{"formula": "monoclinic O₈SrV₃", "sg": "C2/m, No. 12", "xc": "r²SCAN+U", "formation energy [eV/atom]": -2.63}
{"formula": "Ga₀.₂₅Sc₀.₇₅TaO₄", "sg": "P2/c, No. 13", "case": "randomly substituted solid solution", "xc": "DFT (r2SCAN)", "formation energy [eV/atom]": -3.28}
{"formula": "monoclinic O₆Ta₂Ti", "sg": "C2/m, No. 12", "xc": "r²SCAN+U", "formation energy [eV/atom]": -3.12}
{"formula": "monoclinic BiMnO₅P", "sg": "P2₁/c, No. 14", "xc": "r²SCAN+U", "formation energy [eV/atom]": -2.18}
{"formula": "SnGeS2", "sg": "P21/m", "xc": "r²SCAN+rVV10", "formation energy [eV/atom]": -0.38}
{"formula": "Ruddlesden-Popper Sr2SnO4", "sg": "I4/mmm", "xc": "DFT (r2SCAN)", "formation energy [eV/atom]": -2.64}
{"formula": "orthorhombic C₆H₈BKN₄", "sg": "Cmc2₁, No. 36", "xc": "r²SCAN+rVV10", "formation energy [eV/atom]": -0.15}
{"formula": "triclinic CuO₁₆S₂Sb₆", "sg": "P1̄, No. 2", "xc": "r²SCAN+rVV10", "formation energy [eV/atom]": -1.44}
{"formula": "Ti₃Si₀.₅Ge₀.₅C₂", "sg": "P6₃/mmc, No. 194", "case": "randomly substituted solid solution", "xc": "DFT (r2SCAN)", "formation energy [eV/atom]": -0.94}
{"formula": "K3Dy2YTe6", "sg": "C2/m", "xc": "r²SCAN+rVV10", "formation energy [eV/atom]": -1.66}
{"formula": "trigonal Ce₂I₂Si", "sg": "P3̄m1, No. 164", "xc": "r²SCAN+rVV10", "formation energy [eV/atom]": -1.26}
{"formula": "hexagonal CoNb₃S₆", "sg": "P6₃22, No. 182", "xc": "DFT (r2SCAN)", "formation energy [eV/atom]": -1.20}
{"formula": "orthorhombic BaCrF₅", "sg": "P2₁2₁2₁, No. 19", "xc": "r²SCAN+U", "formation energy [eV/atom]": -3.62}
{"formula": "tetragonal BiGa₂S₄", "sg": "P4/nnc, No. 126", "xc": "DFT (r2SCAN)", "formation energy [eV/atom]": -0.72}
{"formula": "V₀.₂₅Cr₀.₇₅B₂", "sg": "P6/mmm, No. 191", "case": "randomly substituted solid solution", "xc": "DFT (r2SCAN)", "formation energy [eV/atom]": -0.45}
{"formula": "tetragonal BiGa", "sg": "P4/nmm, No. 129", "xc": "r²SCAN+rVV10", "formation energy [eV/atom]": 0.08}